DFT results

With r2SCAN, we obtain for Heusler MnCo2Si (Fm-3m) an electronic density of states near the Fermi level (within about 0.2 eV) of 0.276 states/eV per atom, a mean carrier speed at the Fermi energy of 5.708 10⁵ m/s, a spin polarization around the Fermi energy of 98.75 %, a G_VRH of 128.4 GPa, a Hill-averaged Young's modulus of 326.0 GPa and an elastic constant C11 of 352.9 GPa.